First-principles data

[r²SCAN+rVV10] Au3SbSe4 (space group C2/c, monoclinic): formation enthalpy = -0.11 eV/atom
[DFT (r2SCAN)] Sc2Ir5BeB2 (space group P4/mbm, tetragonal): formation enthalpy = -0.89 eV/atom
[r²SCAN+rVV10] V2OS3 (space group Pm, monoclinic): formation enthalpy = -1.42 eV/atom
[DFT (r2SCAN)] BiGaO3 (space group Pm, monoclinic): formation enthalpy = -1.67 eV/atom
[r²SCAN+rVV10] Bi3O4 (space group I4/mmm, tetragonal): formation enthalpy = -1.10 eV/atom
[hybrid DFT (HSE06)] Zr3MoN5 (space group P-1, triclinic): formation enthalpy = -1.39 eV/atom
[r²SCAN+rVV10] Mn7Ge3 (space group Cmcm): formation enthalpy = -0.17 eV/atom
[DFT (r2SCAN)] CrNi2Ga2 (space group P4/nmm): formation enthalpy = -0.28 eV/atom
[DFT (r2SCAN)] CuSc2TaN4 (space group P6_3/mmc, hexagonal): formation enthalpy = -1.22 eV/atom
[DFT (r2SCAN)] Cu2ZrO3 (space group P-1, triclinic): formation enthalpy = -2.07 eV/atom
[DFT (r2SCAN)] La4Fe5Ru (space group C2/m, monoclinic): formation enthalpy = 0.09 eV/atom
[r²SCAN+rVV10] RhTaMoO7 (space group P63mc): formation enthalpy = -2.01 eV/atom
[hybrid DFT (HSE06)] MgZnSi2As4 (space group I-4): formation enthalpy = -0.32 eV/atom
[DFT (r2SCAN)] RuNb2O6 (space group P212121): formation enthalpy = -2.42 eV/atom
[DFT (r2SCAN)] Sr2Ag2O3 (space group Fdd2): formation enthalpy = -1.78 eV/atom
[r²SCAN+rVV10] Ir3BSb (space group P2_1/m, monoclinic): formation enthalpy = -0.11 eV/atom